Calculated properties

Crystal, Space group, Theory, Result
magnesium copper phosphide MgCuP, "P4/nmm, #129", TPSS, theoretical band-gap energy 0.22 eV
ZnNbCu4 intermetallic, "F-43m, #216", r2SCAN-L, DOS within ~0.2 eV of EF 0.841 states/eV per atom